## Y4C7 (No. 14)
r²SCAN results
Λ at κ_cum/κ_L = 0.5 (r2SCAN phonon BTE, 300 K): 42.2 nm
r2SCAN BTE 4ph share of heat-carrying phonon scattering at T = 300 K: 6.2 %

## Pb3SnO8 (No. 71)
r²SCAN results
Λ at κ_cum/κ_L = 0.5 (r2SCAN phonon BTE, 300 K): 39.3 nm
r2SCAN BTE 4ph share of heat-carrying phonon scattering at T = 300 K: 8.3 %

## kotoite-type Mn3(BO3)2
r²SCAN results
Λ at κ_cum/κ_L = 0.5 (r2SCAN phonon BTE, 300 K): 16.9 nm
r2SCAN BTE 4ph share of heat-carrying phonon scattering at T = 300 K: 7.7 %

## Cu6MnNbSe8 (No. 216)
r²SCAN results
Λ at κ_cum/κ_L = 0.5 (r2SCAN phonon BTE, 300 K): 109.7 nm
r2SCAN BTE 4ph share of heat-carrying phonon scattering at T = 300 K: 13.6 %